DFT results

TiWCo6 [P4/mmm, tetragonal], hafnium substituting for titanium, substitution level 1/4; PBE; DOS within ~0.4 eV of E_F: 1.081 states/eV per atom